gas-phase dissociative electron attachment e⁻ + ZnH(iPr) → ZnH + iPr⁻
functional: r2SCAN-D4//ωB97X-D3(BJ)
remark: not checked against measurements
thermochemical threshold E_th(0 K): 2.81 eV

gas-phase dissociative ionization e⁻ + Ru(acac) → Ru + acac⁺ (rearranged) + 2 e⁻, acac: acetylacetonato
functional: ωB97M-V//ωB97X-D3(BJ)
remark: not checked against measurements; a ground state's spin is unsure; an atom's spin-orbit lowering may be too small
thermochemical threshold E_th(0 K): 11.75 eV